rev-vdW-DF2//r2SCAN+rVV10 gives the etch step (*O)2SiF2 + HF(g) + NH3(g) → (*O)SiF3 + *OH + NH3(g) (HF breaking the Si-O back bond, with NH3 as the proton's relay; once the site has reacted with 1 HF) on (101) face of low cristobalite (SiO2) bearing 4.9 F atoms per nm² (1.63 nm² cell) (remark: not checked against measurements) an E(slab with both reactants co-adsorbed) − E(slab) − ΣE(isolated molecules) of -1.01 eV, a reaction energy from separated reactants to separated products of -0.29 eV, an overall reaction energy at the best site identified (reactants and products both separated) of -0.46 eV, a relative energy of the adsorbed product state (separated reactants = 0) of -1.16 eV and an E_des of the gaseous product of 0.87 eV.